Calculated properties

| Crystal | Case | Theory | Remark | Result |
|---|---|---|---|---|
| OH-terminated amorphous SiO2 (4.1 OH nm⁻²) | HfCl4 adsorbed on a full inhibitor layer of (dimethylamino)dimethyl(3,3,3-trifluoropropyl)silane (bound by SiMe2(C2H4CF3)(NMe2) + H* → SiC5H10F3* + C2H7N; 2.1 per nm²), 1.45 nm² periodic slab, gas held at 10 Pa | transition-state theory on HSE06-D3(BJ)//r2SCAN+rVV10 | not checked against measurements; one patch of a glass that a learned potential made; the slab has a lower form; with estimated vibrations | log10 θ_mol,eq (fractional, non-reactive) at 250 °C -7.2 |
| OH-terminated amorphous HfO2 (6.7 OH nm⁻²) | HfCl4 adsorbed on a full inhibitor layer of 1-hexyne (bound by BuCCH + OH* → C6H9* + H2O; 5.0 per nm²), less one molecule per cell,, 1.19 nm² periodic slab, gas held at 10 Pa | transition-state theory on HSE06-D3(BJ)//r2SCAN+rVV10 | not checked against measurements; it binds more strongly between the inhibitors; one patch of a glass that a learned potential made; rates may be too high at low temperature; with estimated vibrations | log10 θ_mol,eq (fractional, non-reactive) at 250 °C -6.8 |
| bare W(110) surface | MoOCl4 adsorbed on a full inhibitor layer of butanethiol (bound by BuSH → C4H9S* + ½ H2; 6.1 per nm²), 1.48 nm² periodic slab, gas held at 10 Pa | transition-state theory on optB88-vdW//r2SCAN+rVV10 | not checked against measurements; each molecule is taken to wait as the bound ion; the adsorbed precursor is ionized, so this holds only at about one per cell; with estimated vibrations | log10 θ_mol,eq (fractional, non-reactive) at 400 °C -0.6 |
| bare Cu(111) surface | dicarbonyl(cyclopentadienyl)cobalt adsorbed on a full inhibitor layer of aniline (bound by aniline → C6H6N* + ½ H2; 5.4 per nm²), 1.48 nm² periodic slab, gas held at 10 Pa | transition-state theory on rev-vdW-DF2//r2SCAN+rVV10 | not checked against measurements; with estimated vibrations | log10 θ_mol,eq (fractional, non-reactive) at 250 °C -10.6 |
| O-covered TiN(111) (1 ML O in the sites the next N layer would occupy), 1/3 of the O carrying H | tetrakis(dimethylamido)hafnium adsorbed on a full inhibitor layer of 3-hexyne (bound by hexyne + H* → C6H11*; 3.1 per nm²), 1.62 nm² periodic slab, gas held at 10 Pa | transition-state theory on optB88-vdW//r2SCAN+rVV10 | not checked against measurements; with estimated vibrations | log10 θ_mol,eq (fractional, non-reactive) at 250 °C -7.5 |
| ruthenium (0001) surface with an ordered (2×2) oxygen adlayer in hcp hollows at 1/4 monolayer coverage | MoCl5 adsorbed, 1.01 nm² periodic slab, gas held at 10 Pa | transition-state theory on optB88-vdW//r2SCAN+rVV10 | not checked against measurements | log10 θ_mol,eq (fractional, non-reactive) at 250 °C 0.0 |